Computed values

the reaction Ru(Me-amd)2(CO)2(g) + 10 H2O(g) → Ru(s) + 6 CO2(g) + 4 HCN(g) + 17 H2(g) (Me-amd: N,N'-dimethylacetamidinate) was studied in ωB97M-V with measured sublimation enthalpies (remark: this method missed its lab check), where its 298 K reaction enthalpy equals 9.16 eV. Ga on the Zr site in hafnium zirconate (HfZrO4) in P-1 (ordered alloy) was studied in DD-RSH-CAM (remark: the carriers may be the host's own; a charge may not be stable; this method missed its lab check), where its lowest stable net charge equals -3 e. Within RPBE//rev-vdW-DF2, RhCl3* -> RhCl2* + Cl* on RhSi(011) with the MnP structure, Si-terminated, in the b < a < c setting (remark: the barrier may be too low, as DFT didn't follow the whole path; it probably has a faster way to split) is found to have an activation energy from the adsorbed reactant of 0.50 eV and an E_TS − E(gas-phase reactant) of -2.88 eV. SiMe2(NMe2)2 adsorbed on bare rutile SnO2(110) (non-dissociative adsorption, θ = 0.78 nm⁻²) was studied in HSE06-D3//r²SCAN+rVV10 (remark: not checked against measurements; depends on the slab's thickness; at best metastable, as a reacted form is lower in r2SCAN+rVV10), where its E_ads (negative for stable adsorption) equals -2.31 eV. Within GGA-PBEsol, the coincidence interface of Al-terminated θ-CuAl2(001) with N-terminated WC-type TaN(0001) (matched at 3:15 surface cells, rotated by 15°, TaN strained by 0.1% and -3.7%) (remark: not checked against measurements; an idealized interface; the partner is strained, as a thick film wouldn't be; a lower structure may exist) is found to have a cleavage work within the CuAl2 film or substrate, leaving its interfacial layer attached of 2.59 J m-2. Within rev-vdW-DF2, one Co atom on free-standing monolayer 1H-NbS2 with one S vacancy in the upper face (where it lands from above, in a periodic sheet of 47 atoms) is found to have an electron work function at the surface on the atom's side of 5.98 eV. Within r²SCAN, a Zn atom (neighbours O at 1.93, 1.93, 1.96 and 2.12 Å; nearest metal In at 2.86 Å) in amorphous InGaZnO4 (cooled at 270 K/ps) (defect-free, quenched sample 6) (remark: not checked against measurements; a learned potential made the glass) is found to have an initial-state chemical shift of the Zn 1s binding energy from its mean in the defect-free film of -0.19 eV. Within HSE, the β-Ga2O3 (-312)-TB (remark: not checked against measurements; a lower structure may exist) is found to have an interfacial energy of the grain boundary of 1.312 J m-2. dissociative electron attachment to gas-phase TeO2Br yielding Br⁻ and TeO2 was studied in B2GP-PLYP-D3(BJ)//ωB97X-D3(BJ) (remark: not checked against measurements), where its 0 K thermochemical limit for the reaction equals -2.72 eV. the second intermediate in the aqueous cleavage of the Si-O bond of Si(OH)3-OH by NH2OH (by its O) (3 further explicit waters, etchant at 1 mol/L, associative path; at this point: adduct) was studied in B3LYP-D4/C-PCM, where its interatomic distance r(Si-O) for the bond to the departing group equals 1.909 Å. Within r²SCAN+rVV10, Ge_ads on free-standing monolayer puckered GeSe (remark: the same atoms are lower as another defect; such values missed their lab check) is found to have a (+/0) thermodynamic transition level above the valence band edge of 0.35 eV, a (+/0) thermodynamic transition level below the conduction band edge of 1.26 eV, a Fermi-level position of the +1/0 charge-state transition, with the vacuum level as zero of -4.64 eV, a (0/-) thermodynamic transition level above the valence band edge of 1.45 eV, a (0/-) thermodynamic transition level below the conduction band edge of 0.16 eV and a Fermi-level position of the 0/-1 charge-state transition, with the vacuum level as zero of -3.54 eV. Within RPBE//rev-vdW-DF2, SiClI* → SiI* + Cl* on the Si-terminated C54-TiSi2(111) surface (remark: not checked against measurements) is found to have a reaction energy at infinite separation of the adsorbed species of 0.17 eV. Gd-doped layered hexagonal GaN (50% of cation sites, layers held flat) (relaxed lattice parameters and positions (zero stress), one Ga24Gd24N48 SQS, no configurational averaging) was studied in r²SCAN (remark: not checked against measurements), where its ΔE vs. wurtzite (B4) equals 175.5 meV per formula unit. Within RPBE, oxygen displaced off-center from the silicon lattice site in platinum monosilicide (PtSi) in Pnma (remark: not checked against measurements; the crystal distorts easily, so it may depend on the cell; may depend on the cell's size) is found to have a formation energy above that of the most favorable O site, at the Pt-rich extreme where the formation energy of a native defect falls to zero of 1.59 eV, a formation energy above that of the most favorable O site, at the Si-rich extreme where the formation energy of a native defect falls to zero of 2.75 eV and a defect formation energy relative to the lowest-energy O site, with chemical potentials halfway between their extremes of 2.17 eV. dissociative electron capture by gaseous NbOCl2 to give NbCl2⁻ and atomic oxygen was studied in B2GP-PLYP-D3(BJ)//ωB97X-D3(BJ) (remark: not checked against measurements; a ground state's spin is unsure), where its 0 K thermochemical limit for the reaction equals 6.21 eV. Intact adsorbed BF3 on Si(100)(2×1) with 0.5 ML OH and 0.5 ML H paired on each dimer, with OH confined to one side of the row (surface coverage 0.85 nm⁻²) was studied in r²SCAN on r²SCAN+rVV10 geometries, where its vacuum-level shift upon adsorption (vs. the adsorbate-free surface) equals 0.66 eV. Within binary-encounter-Bethe (BEB) theory on Hartree-Fock orbitals with an ωB97M-V threshold, gaseous ZrCl3(NEt2) (name: trichloro(diethylamido)zirconium) (remark: not checked against measurements; Hartree-Fock's electronic state may differ from DFT's) is found to have a total electron impact ionisation cross-section at 70 eV of 24.7 Å², a total electron impact ionisation cross-section at 100 eV of 24.1 Å², a total electron impact ionisation cross-section at 200 eV of 19.1 Å², a total electron impact ionisation cross-section at 500 eV of 11.2 Å² and a total electron impact ionisation cross-section at 1000 eV of 6.76 Å². Within r²SCAN-D4//ωB97X-D3(BJ), gaseous MoF4(OH) (name: tetrafluoro(hydroxo)molybdenum) (remark: not checked against measurements) is found to have a vertical IE of 9.57 eV, an EA_vert of 1.84 eV, an EA_ad of 2.56 eV and a vertical photodetachment energy of the anion of 3.03 eV. Within RPBE//rev-vdW-DF2, AlFI3* → AlFI2* + I* on Al/Rh-terminated RhAl(110) (remark: this method puts whole depositions too far uphill; an adsorbate has partly split; a bond is so stretched that an adsorbate may be little more than its pieces) is found to have a reaction energy at infinite separation of the adsorbed species of -0.39 eV. Within PBEsol ΔSCF on r²SCAN+rVV10 geometries, a Cl atom (in Cl2P; bonded to P) of reacted PCl3 (split into Cl2P (on Ni and Si) and Cl (on Si)) on pristine NiSi(010) in the Pnma setting with b as the smallest lattice parameter (surface coverage 0.89 nm⁻²) (remark: its lab check passed, but had no case like this; the thin slab distorts; the surface is metastable, as it has a lower form; other products may be lower) is found to have a Cl 2p3/2 core-level binding energy relative to E_F (calibrated against one experimental peak) of 199.03 eV. Within r²SCAN on HSE06 geometries, a complex of C on the O site and C on the O site in baddeleyite-type hafnium(IV) oxide (charge +1, spin 1/2, on the O site with 3 Hf at a mean 2.08 Å and the O site with 3 Hf at a mean 2.08 Å, about C1 symmetry, nucleus: O with 4 Hf at 2.10 to 2.29 Å, 3.63 Å from the atom with the most spin) (remark: in a test radical the isotropic part was over 25% off the all-electron value) is found to have a ¹⁷O hyperfine coupling (A_xx + A_yy + A_zz)/3 of -6.17 MHz and a uniaxial hyperfine constant b of the oxygen-17 nucleus (A∥ = a + 2b) of -1.90 MHz. Within r²SCAN, the O interstitial in scandium trialuminide (Al3Sc) in Pm-3m (at 1 bar O2, assuming no compound formation) (remark: not checked against measurements; beyond the dilute limit, so only a formal value) is found to have a log₁₀ solubility of O (O/host atomic ratio) at 100 °C of 36.7, a log₁₀ solubility of O (O/host atomic ratio) at 400 °C of 18.3 and a log₁₀ solubility of O (O/host atomic ratio) at 800 °C of 9.9. Within PBE0-D3(BJ)//ωB97X-D3(BJ), the gas-phase dissociative electron attachment e⁻ + ClO3F → ClO3 + F⁻ (remark: not checked against measurements) is found to have a 0 K thermochemical limit for the reaction of -0.57 eV. an O vacancy with 2 Al in place of 2 Hf beside it near the interface of monoclinic HfO2(001) on amorphous SiO2 (0.7 Å into the monoclinic HfO2 from interface 1) was studied in HSE (remark: one site in one model; this method missed its lab check), where its thermodynamic transition level ε(+2/0) referenced to the valence band maximum of monoclinic HfO2 equals 1.30 eV and its thermodynamic transition level ε(0/-2) referenced to the valence band maximum of monoclinic HfO2 equals 5.30 eV. A complex of a Ga monovacancy and Mn on the Ga site in gallium mononitride (GaN) (net magnetization 5 μB (q = 0), 4 μB (q = -1)) was studied in HSE (remark: the spin is unsure; such energies were too low in their lab check), where its photon energy of vertical emission on electron capture at charge 0, if radiative equals 1.22 eV, its vertical photoionization energy for electron emission from charge state -1 equals 2.29 eV, its vertical emission energy for recombination of a valence band hole with the defect in charge state -1 equals 0.92 eV and its vertical photoionisation energy for hole release from charge state 0 equals 1.99 eV. Within LDA, vacancy-compensated Al-doped Pca2₁ Hf0.5Zr0.5O2, Al on 6.25% of cation sites and vacancies on 1.56% of O sites (Hf15Zr15Al2O63 SQS (one configuration), (001) film strained biaxially by -1%, collective polarization reversal with role reversal of polar and spacer layers) (remark: not checked against measurements) is found to have a transition-state energy for polarization switching, relative to the initial polar state of 36.3 meV per formula unit, an energy offset of the reversed-polarization state from the starting state, without dopant migration of 29.4 meV per formula unit and a ½ΔP on switching, c-axis component of 47.2 μC/cm2. t-ZrO2:Ga (P42/nmc) with 6.25% Ga on the cation sublattice and 1.56% charge-compensating V_O on the O sublattice (epitaxially strained to the (001) plane of the polar phase at -2% biaxial strain, in its own lowest-energy orientation, single Zr30Ga2O63 SQS) was studied in r²SCAN+rVV10 (remark: this method missed its lab check), where its tr(ε^S)/3 (static, relative) equals 34.5, its strain-clamped static relative permittivity normal to the film, fourfold axis perpendicular to the film normal equals 43.8, its smallest principal value of ε_r^S (static) equals 19.3, its intermediate principal component of the static permittivity tensor (clamped) equals 40.2 and its maximum principal value of the clamped static dielectric tensor (constant strain) equals 43.9. Within r²SCAN-D4/SMD//B3LYP-D4, the H3O⁺-assisted cleavage of the Si-N bond in SiH2(NH2)-NHSiH3 (a model cluster for hydrogen-rich silicon nitride or polysilazane) by aqueous HF (with 3 extra water molecules treated explicitly, 1 mol L⁻¹ preassembled etchant, via an associative pathway) (remark: this method missed its lab check; no saddle was found, so a constrained structure stands in for it) is found to have a Gibbs energy of activation Δ‡G for TS1 measured from the isolated reactants (formation of the Si-O bond, 25 °C) of -0.1 kJ/mol and a ΔG of TS5 (Si–N cleavage) vs. separated reactants at 25 °C of -64.8 kJ/mol. Within optB88-vdW//r²SCAN+rVV10, the reaction [C2H3O2]* + MoOF4 → F* + [C2H3O2]MoOF3 at a full inhibitor layer of acetic acid (bound by AcOH + NH2* → C2H3O2* + NH3; 4.3 per nm²), less one molecule per cell, on amorphous Si3N4 surface with 4.3 NH2 nm⁻² and 4.3 NH nm⁻² (1.16 nm² supercell) (remark: not checked against measurements; its edge-sharing tetrahedra may be unusually reactive; one patch of a glass that a learned potential made; the slab has a lower form) is found to have an energy change of reaction from isolated reactants to adsorbed products of -1.16 eV and a reaction energy from the separated reactants to the separated products of -0.25 eV. An O atom (bonded to 3 In; 3.61 Å from the defect) at an O vacancy holding one H (charge +1; as H on metal; the missing O was bonded to 1 In and 2 Ga; nearest metals Ga at 2.1 Å, Ga at 2.5 Å, In at 3.1 Å, Ga at 3.2 Å and Ga at 3.6 Å) in amorphous indium-gallium oxide (2:1 In:Ga) was studied in LAK on r²SCAN geometries (remark: such values missed their lab check; a learned potential made the glass), where its ¹⁷O QCC (C_Q) equals 3.96 MHz. Within rev-vdW-DF2, surface-bound CN on the (110) facet of tungsten (surface cell area 1.14 nm²) is found to have a work function Φ at 0.9 nm⁻² of 5.07 eV, a q_Bader per adsorbate (average, 0.9 nm⁻²) of -1.49 e, a work function Φ at 1.8 nm⁻² of 5.07 eV, a q_Bader per adsorbate (average, 1.8 nm⁻²) of -1.50 e, a work function Φ at 2.6 nm⁻² of 5.08 eV and a q_Bader per adsorbate (average, 2.6 nm⁻²) of -1.48 e. Within r²SCAN, an O atom (bonded to 3 In and 1 Zn; 3.48 Å from the defect) at interstitial H (charge -1; as a hydroxyl; nearest metals Ga at 2.3 Å, In at 2.7 Å, In at 2.7 Å, Zn at 3.1 Å and In at 3.2 Å) in amorphous In-Ga-Zn oxide (In:Ga:Zn = 3:1:2) (remark: not checked against measurements; a learned potential made the glass; metals trap two of the electrons, and in HSE06 such forms are almost never as stable as charge +1; includes a lasting rearrangement of the glass; without the cell's charged background, about 0.2 eV higher per unit of positive charge; with the core hole its sign may differ) is found to have an initial-state chemical shift of the O 1s binding energy from its mean in the defect-free film of 0.06 eV and an O 1s binding energy shift without final-state effects, relative to the same atom in the absence of the defect of 0.29 eV.